First-principles data

Compound & Symmetry & Case & Method & Remark & Result \\
\hline
hexagonal ZrAuGa intermetallic & P63mc & (11-20) surface plane, 4.4 Å film & DFT (r2SCAN) & - & average distance from each atom to its closest neighbor 2.772 Å; slab thickness between the outermost nuclei 2.693 Å; shortest interatomic distance d_min 2.739 Å \\
monoclinic Pd2AsTe & P21/c & - & DFT-PBEsol & - & Debye temperature from elastic constants 221.6 K \\
Mg5Pd6Sn & P2/m & - & SevenNet-0 (machine-learned potential) & doubtful & polycrystalline shear modulus in the Voigt-Reuss-Hill approximation 18.05 GPa; aggregate Young's modulus Y (VRH) 51.03 GPa; VRH Poisson's ratio 0.413; longitudinal sound velocity vl (polycrystalline) 4.079 km s⁻¹; S-wave velocity of the polycrystalline material 1.566 km s⁻¹; Debye temperature from elastic constants 207.6 K \\
tetragonal titanium vanadium carbide (TiVC) & I-4m2 & - & MACE-MPA-0 (machine-learned potential) & - & enthalpy of formation -0.5 eV/atom \\